When LiRuO₃(112̄0) [No. 167] (5.1 Å thick film) is calculated with MACE-MPA-0 (machine-learned potential), the E_surf is 0.93 J m-2.
When ordered Rb₀.₅Li₀.₅Br(100) [No. 129] (10.0 Å thick film) is calculated with DFT-PBEsol, the E_surf is 0.15 J m-2.
We ran DFT (r2SCAN) on the (100) surface of VNi5 [Cmmm] (7.0 Å film) and found that its E_surf is 2.74 J m-2.
We ran N12 on V₈Sn(101) [No. 139] (11.5 Å thick film) (remark: doubtful: it includes the strain energy of another functional's geometry) and found that its E_surf is 2.37 J m-2.